hexagonal Mg3 Pd1 Pt2 Sc3 in P-62m was studied in r²SCAN, where its Mg–Pd nearest-neighbor distance equals 2.63 angstrom, its Mg–Pt nearest-neighbor distance equals 2.73 angstrom and its Sc–Pt nearest-neighbor distance equals 2.88 angstrom.